Calculated properties

crystal & case & theory & remark & initial-state O 1s binding-energy shift (relative to its element's mean in the defect-free film) [eV] & initial-state O 1s binding-energy shift (relative to the same atom without the defect) [eV] \\
\hline
melt-quenched amorphous InGaZnO$_{4}$ (quench rate 270 K/ps) & O atom (bonded to 1 In, 1 Ga and 1 Zn; 2.68 Å from the defect) at an O vacancy holding two H (charge 0; as two H on metals; the missing O was bonded to 2 Ga and 1 Zn; nearest metals Zn at 1.8 Å, Ga at 2.0 Å, Ga at 2.2 Å, In at 3.6 Å and Zn at 3.7 Å) & r2SCAN meta-GGA & not checked against measurements; a learned potential made the glass; includes a lasting rearrangement of the glass; with the core hole its sign may differ & -0.24 & -0.60 \\